DFT results

At the r2SCAN meta-GGA level, the neutral silver vacancy (V_Ag) (next to 9 Ag, 2 Ca and 1 Zn) in triclinic Ag₁₁CaZn (P1̄, triclinic) (pure-element reservoirs, 26-atom supercell) shows a formation energy of 0.84 eV. According to DFT (PBEsol), a neutral interstitial hydrogen atom (Hᵢ) in tetragonal AsCa₂K₂P (P4mm, tetragonal) (pure-element reservoirs, 24-atom supercell) has a formation energy of 1.13 eV.